Computed values

Q: What does RPBE give for a Ge-on-Al substitution (Ge_Al) in CuAl2 (copper dialuminide) (#140) (remark: not checked against measurements)?
A: The formation energy above that of the most favorable Ge site, at the Cu-rich extreme where the formation energy of a native defect falls to zero is 0.00 eV, the formation energy above that of the most favorable Ge site, at the Al-rich extreme where the formation energy of a native defect falls to zero is 0.01 eV and the E_f − E_f,min for Ge sites at mid-range chemical potentials is 0.00 eV.

Task: estimate the rev-vdW-DF2 result for the reaction 2 Ru(CO)5(g) + 3/2 Si2H6(g) → Ru2Si3(s) + 10 CO(g) + 9/2 H2(g) (remark: this method missed its lab check, putting depositions too far uphill).
Answer: electronic reaction energy ΔEr 3.07 eV, Gibbs free energy of reaction at 200 °C and 1 bar partial pressure of each gas -4.24 eV, Gibbs free energy of reaction at 300 °C and 1 bar partial pressure of each gas -5.62 eV and Gibbs free energy of reaction at 400 °C and 1 bar partial pressure of each gas -6.99 eV